Computed values

Formula; Space group; Case; Theory; Result
In2La4O(100) slab; I4/mmm; film 9.8 angstroms in thickness; HSE03; DOS near EF (about ±0.2 eV) 0.719 states/eV per atom
LaPtGe2; P21/m; Al substituting for Ge (3-fold site), 1 in 16; DFT (PBEsol); DOS near EF (about ±0.4 eV) 0.402 states/eV per atom